First-principles data

compound & symmetry & theory & result \\
\hline
Hf2PtAl3 & P63/mmc & DFT (r2SCAN) & largest spin moment within a sphere 0.20 μB \\
TlIrCl6 & C2 & r2SCAN+rVV10 & energy above hull 0.0 meV/atom; cohesive energy 3.13 eV/atom; density 4.99 g/cm³; formation energy with spin-orbit coupling -0.893 eV/atom \\
Li$_{6}$CrCl$_{8}$ & I4/mmm, No. 139 & r2SCAN+U & magnetisation 0.17 T \\
Sr$_{3}$H$_{5}$Cl & Cmcm, No. 63 & DFT (r2SCAN) & electrons per atom (filled shells, H 1s) 1.7; band centre from the valence band top (filled shells, H 1s) -1.99 eV; electrons per atom (filled shells, Cl 3p) 5.8; band centre from the valence band top (filled shells, Cl 3p) -4.31 eV \\
C$_{16}$H$_{30}$Cl$_{4}$N$_{4}$O$_{2}$U & P$\bar{1}$, No. 2 & r2SCAN+rVV10 & formation energy -0.42 eV/atom \\
Mn$_{4}$Rh$_{2}$As$_{3}$ & Amm2, No. 38 & DFT (r2SCAN) & bulk modulus 112 GPa \\
Ba$_{2}$H$_{2}$Po & I4/mmm, No. 139 & hybrid DFT (HSE06) & calculated band gap 2.09 eV \\
GaMo$_{4}$S$_{8}$ & R3m, No. 160 & DFT (r2SCAN) & hole mass (in the ab plane) 4.9 m_e; hole mass (along c) 5.3 m_e \\
K3NaV2Cl9 & C2/m & r2SCAN+U+rVV10 & volume 24.7 Å³/atom \\
Hf6PdGa2 & P-62m & DFT (r2SCAN) & field gradient Vzz (Pd) 20.4 ×10²¹ V/m²; field gradient's asymmetry (Pd) 0.00; quadrupole coupling size (Pd) 325 MHz; highest NQR line (Pd) 97.6 MHz; field gradient Vzz (Ga) 9.84 ×10²¹ V/m²; field gradient's asymmetry (Ga) 0.00 \\
GdTmAg$_{2}$Te$_{4}$ & Cmm2, No. 35 & r2SCAN+rVV10 & net moment without the 4f moments of Tm 0.00 μB per formula unit \\
Ag4SnSb & P4mm & DFT (r2SCAN) & electrons per atom (filled shells, Ag 4d) 9.8; band centre from the Fermi level (filled shells, Ag 4d) -5.01 eV; electrons per atom (filled shells, Sn 5s) 1.7; band centre from the Fermi level (filled shells, Sn 5s) -7.13 eV; electrons per atom (filled shells, Sn 5p) 2.9; band centre from the Fermi level (filled shells, Sn 5p) -2.86 eV \\
C$_{11}$H$_{16}$Cl$_{2}$N$_{2}$O$_{2}$Zn & P$\bar{1}$, No. 2 & r2SCAN+rVV10 & electron mass (at 2° from [110]) 4.2 m_e \\
YPa$_{2}$O$_{6}$ & Immm, No. 71 & hybrid DFT (HSE06) & sizes of the largest moments within atomic spheres (Pa) 0.41 μB \\
Pb2MnSnBr8 & P2/m & r2SCAN+U+rVV10 shifted to the HSE06 gap & refractive index at long wavelengths 2.21; electronic permittivity 4.90; refractive index at 589 nm 2.35; birefringence at long wavelengths 0.050; birefringence at 589 nm 0.068; Abbe number 12 \\
Hf$_{4}$MoIn$_{3}$ & P4/mmm, No. 123 & DFT (r2SCAN) & nearest neighbours (Hf–Mo) 2.81 Å; nearest neighbours (Hf–In) 3.06 Å \\
NbNi3Ga2 & P4/mmm & DFT (r2SCAN) & quadrupole coupling size (Ga) 1.95 MHz; highest NQR line (Ga) 0.975 MHz \\
Na$_{2}$MoO$_{2}$F$_{4}$ & P2$_{1}$/c, No. 14 & r2SCAN with spin–orbit coupling & valence spin splitting 0.00 meV; valence spin splitting coefficient α 0.00 eV Å; conduction spin splitting 0.00 meV; conduction spin splitting coefficient α 0.00 eV Å \\
La$_{5}$Sn & C2/m, No. 12 & DFT (r2SCAN) & formation energy -0.32 eV/atom \\
SrCu$_{2}$Ga & Pmmn, No. 59 & DFT (r2SCAN) & absorption of a small sphere in water (400 to 700 nm) 37 μm²/μm³; absorption of a small sphere in water (700 to 1350 nm) 3.6 μm²/μm³ \\
Sr$_{4}$Ca$_{4}$CuCo$_{7}$O$_{24}$ & Cm, No. 8 & r2SCAN+U & nearest neighbours (Co–O) 1.77 Å; nearest neighbours (Cu–O) 1.95 Å; nearest neighbours (Ca–O) 2.35 Å; nearest neighbours (Sr–O) 2.46 Å \\
Mg$_{3}$Mo$_{2}$Al$_{18}$ & Fd$\bar{3}$m, No. 227 & DFT (r2SCAN) & field gradient Vzz (Mo) -2.11 ×10²¹ V/m²; field gradient's asymmetry (Mo) 0.00; quadrupole coupling size (Mo) 1.13 MHz; highest NQR line (Mo) 0.338 MHz \\
thallium gallium telluride & I4/mcm, No. 140 & r2SCAN+rVV10 & field gradient Vzz (Tl) 2.43 ×10²¹ V/m²; field gradient's asymmetry (Tl) 0.00; field gradient Vzz (Ga) -0.67 ×10²¹ V/m²; field gradient's asymmetry (Ga) 0.00; quadrupole coupling size (Ga) 2.76 MHz; highest NQR line (Ga) 1.38 MHz \\
Ta$_{4}$Ru$_{2}$N & Fd$\bar{3}$m, No. 227 & DFT (r2SCAN) & mean Bader charge (Ta) 1.25 e; mean Bader charge (Ru) -1.57 e; mean Bader charge (N) -1.86 e \\
Cu$_{2}$ZrSe$_{2}$S & C2/m, No. 12 & GW (G₀W₀@r2SCAN) & quasiparticle weight at valence top 0.73; quasiparticle weight at conduction bottom 0.75 \\
Sr2Nb2O7 & C2/m & r2SCAN with spin–orbit coupling & valence spin splitting 0.00 meV; valence spin splitting coefficient α 0.00 eV Å; conduction spin splitting 0.00 meV; conduction spin splitting coefficient α 0.00 eV Å \\
CaLaPTe & R3m, No. 160 & r2SCAN+rVV10 & volume 29.8 Å³/atom \\
CsYSnTe3 & P21/m & r2SCAN+rVV10 & mean Bader basin volume (Cs) 39.7 Å³; mean Bader basin volume (Y) 16.4 Å³; mean Bader basin volume (Sn) 27.5 Å³; mean Bader basin volume (Te) 49.3 Å³ \\
BaGaAsF & P4/nmm, No. 129 & DFT (r2SCAN) & nearest neighbours (Ga–As) 2.61 Å; nearest neighbours (Ba–F) 2.68 Å \\
Rh$_{2}$AgZn$_{9}$ & P4/mmm, No. 123 & DFT (r2SCAN) & formation energy -0.25 eV/atom \\
Co$_{21}$Sn$_{2}$B$_{6}$ & Fm$\bar{3}$m, No. 225 & DFT (r2SCAN) & plasma frequency 2.74 eV; rms Fermi velocity 1.78 ×10⁵ m/s; resistivity times mean free path 15.4 ×10⁻¹⁶ Ω m²; spin polarisation of current 63 % \\
Rb$_{3}$BAs$_{2}$ & C2/c, No. 15 & r2SCAN+rVV10 & quadrupole coupling size (As) 20.1 MHz; highest NQR line (As) 10.2 MHz \\